Simulation summary

Al1 Cu5 Pt4 (P1̄, No. 2) | r2SCAN meta-GGA (remark: metallic, and in good metals electrons carry most of the heat) | Pugh ratio (K/G) 3.24 | longitudinal sound velocity v_L 4.51 km s⁻¹ | transverse acoustic velocity 2.11 km s⁻¹ | average sound velocity 2.37 km s⁻¹ | T_Debye 299 K | amorphous limit of the lattice thermal conductivity 0.87 W/mK
C6 Cs2 Fe1 N6 Yb1 (Fm3̄m, No. 225) | r2SCAN meta-GGA | formation enthalpy -0.45 eV atom⁻¹
Zr3Cu2 (P4/mmm) | r2SCAN meta-GGA | mean Bader atomic volume of zirconium 18.2 Å3 | mean Bader atomic volume of copper 19.1 Å3
F6 In1 Rb2 Tl1 (Fm3̄m, No. 225) | r2SCAN meta-GGA | theoretical lowest direct bandgap 4.72 eV | theoretical band gap including spin-orbit coupling 4.09 eV
Ga5 H15 Rb8 (Fd3̄, No. 203) | HSE06 hybrid DFT | theoretical E_g 3.67 eV
Al5 Co6 Mn1 (Cmmm, No. 65) | r2SCAN meta-GGA | mean atoms-in-molecules (AIM) charge on Mn 0.48 e | mean atoms-in-molecules (AIM) charge on Co -1.74 e | mean atoms-in-molecules (AIM) charge on Al 1.99 e
Sc2HfZr4 (R3m) | r2SCAN meta-GGA | net magnetic moment μ 0.04 μ_B/atom
Sb1 Se2 Y3 (Immm, No. 71) | r²SCAN+rVV10 | ρλ figure of merit along the worst transport axis 17.8 ×10⁻¹⁶ Ω m²
TbCd3 (P63/mmc) | r2SCAN meta-GGA | formation enthalpy -0.34 eV atom⁻¹
YPd2ZnGa2 (P-3m1) | r2SCAN meta-GGA | shear modulus μ 26.9 GPa | elastic modulus 74.3 GPa | negative ratio of transverse to axial strain 0.38 | theoretical density 7.97 g/cm^3 | B 102 GPa | A_U 11
Al1 Ir1 Sc1 (Pnma, No. 62) | r2SCAN meta-GGA | small-sphere absorption in water over the 400–700 nm range 14 μm²/μm³ | small-sphere absorption in water over the 700–1350 nm range 5.0 μm²/μm³
Cr3 O12 Tl2 (Pbcn, No. 60) | r2SCAN meta-GGA | theoretical SOC-corrected minimum direct gap 2.15 eV